Calculated properties

| crystal | space group | case | functional | remark | result |
|---|---|---|---|---|---|
| Ge5Si6Sn | Pm | Al incorporated on the Si sublattice (site 4 of 6), 1 in 24 | GFN1-xTB (tight binding) | - | theoretical highest occupied to lowest unoccupied eigenvalue gap 0.000 eV |
| TiS2 (titanium(IV) sulfide) | I4_1/amd | Mn incorporated on the Ti sublattice, 1 in 8 | SevenNet-0 (machine-learned potential) | - | energy of substitution 2.6 eV |
| Sr2FeNbO6 (strontium iron niobate) | P2_1/c | (0 1 0) facet, 5.6 Å film | r2SCAN meta-GGA | not the ground state | ionisation energy 3.8 eV |
| CaCsH4Rb | Cmcm | - | GGA-PBEsol | - | mean atomic volume 21 Å³ per atom |
| Pd2SbSr | Pnma | - | GGA-PBEsol | - | θD from elastic constants 225.3 K |
| Ag4AlAu5 | P4/mmm | (1 1 0) facet, 4.2 Å film | HSE06 hybrid DFT | - | theoretical bandgap 0.0 eV |
| ordered MoSe0.5Te1.5 | P2/m | 2D sheet, 4 layers | r2SCAN+rVV10 | - | EA 4.2 eV |
| Rh4ScZnZr2 | R-3m | - | HSE06 hybrid DFT | - | theoretical bandgap 0.0 eV |